r2SCAN+rVV10 run on Ta2Se(001) (P4/nmm) finished: surface formation energy = 0.28 J m⁻²
r2SCAN run on LaCuOS (lanthanum copper oxysulfide) (P4/nmm), (103) surface plane finished: surface formation energy = 0.78 J m⁻²
r2SCAN run on Ta3Cr3N(311) (Fd-3m) finished: surface formation energy = 3.08 J m⁻²
r2SCAN run on LaIrO(130) (Cmcm) finished: surface formation energy = 0.20 J m⁻²
r2SCAN+rVV10 run on Nb3SeS3(100) (P21/m) finished: surface formation energy = 0.95 J m⁻²
r2SCAN run on LiBC (lithium borocarbide) (I41md), (110) surface plane finished: surface formation energy = 0.92 J m⁻²
r2SCAN run on Sc2Hf5Nb3C10(401) (C2/m) finished: surface formation energy = 2.12 J m⁻²
r2SCAN+rVV10 run on Ta2FeCoSiSb(010) (Pmn21), spin-restricted finished: surface formation energy = 2.37 J m⁻²
r2SCAN run on Ta2AlC MAX phase(0001) (P63/mmc) finished: surface formation energy = 2.56 J m⁻²
r2SCAN+U+rVV10 run on CuZrTiO5(101) (P212121) finished: surface formation energy = 1.22 J m⁻²
r2SCAN+rVV10 run on AgCu9Be5Si5Te20(121) (I-4) finished: surface formation energy = 0.55 J m⁻²
r2SCAN run on Ba6NiBi2(131) (Amm2) finished: surface formation energy = 0.33 J m⁻²
r2SCAN run on Hf4MoGe3(100) (I4/mcm) finished: surface formation energy = 2.13 J m⁻²
r2SCAN+rVV10 run on VO(AsO4) (vanadyl arsenate) (P21/c), (010) surface plane finished: surface formation energy = 0.60 J m⁻²
r2SCAN run on Nb2Ni5Cu(100) (P4/mmm), spin-restricted finished: surface formation energy = 2.58 J m⁻²
r2SCAN+rVV10 run on π-tin selenide(201) (P213) finished: surface formation energy = 0.40 J m⁻²
r2SCAN run on TaGaAs(001) (I4/mmm) finished: surface formation energy = 1.28 J m⁻²
r2SCAN+rVV10 run on ZrCuSiAs-type LaZnAsO(101) finished: surface formation energy = 1.03 J m⁻²
r2SCAN run on Ag8HfNb7O24 (R3), (01-12) surface finished: surface formation energy = 0.96 J m⁻²
r2SCAN run on Ti7C6(02-21) (R-3) finished: surface formation energy = 2.54 J m⁻²
r2SCAN run on Sc4Zr2Cu8Be12Zn3(011) (C2/m) finished: surface formation energy = 2.01 J m⁻²
r2SCAN run on Lu5Si3C (P63/mcm), (11-22) surface finished: surface formation energy = 1.35 J m⁻²
r2SCAN run on La4AgCu3O4Se4(001) (P-42m) finished: surface formation energy = 0.82 J m⁻²
PBEsol run on Sc2Hf3(100) (Cmcm) finished: surface formation energy = 1.22 J m⁻²
r2SCAN+rVV10 run on In3OTe (Pm-3m), (211) surface (remark: perhaps lowered by a distortion) finished: surface formation energy = 0.11 J m⁻²
r2SCAN+rVV10 run on Mo3Ga3Ge2As(021) (C2) finished: surface formation energy = 1.89 J m⁻²
r2SCAN run on LiMgScNb6O11(201) (P21/m) finished: surface formation energy = 1.53 J m⁻²
r2SCAN run on Ge2Si(001) (I4/mmm) finished: surface formation energy = 0.97 J m⁻²
r2SCAN run on CaReO4(11-1) (P21/c) finished: surface formation energy = 0.51 J m⁻²
PBEsol run on MgAs2O6 (P-31m), (0001) surface finished: surface formation energy = 0.93 J m⁻²
r2SCAN run on TiRu4AlSi2 (P4/mmm), (113) surface finished: surface formation energy = 2.65 J m⁻²
r2SCAN+rVV10 run on half-Heusler ZrNiGe(210) (F-43m), spin-restricted finished: surface formation energy = 2.61 J m⁻²